With HSE06 hybrid DFT, we obtain for a defect pair of a substitutional Cl impurity at the C site and a substitutional vanadium impurity at the Si site in 4H-carborundum (4H polytype, charge -1, spin 3/2, on the hexagonal site of C and the hexagonal site of Si, about Cs symmetry, nucleus: V with 3 C at 1.99 to 2.00 Å and 1 Cl at 2.34 Å, part of the defect and with the most spin) (remark: transition-metal guests' couplings missed their lab check; the orbital term is left out, and may be large) an A_iso(⁵¹V) of 43.9 MHz and an axial anisotropy (A∥ − A_iso)/2 of the ⁵¹V hyperfine tensor of 42.6 MHz.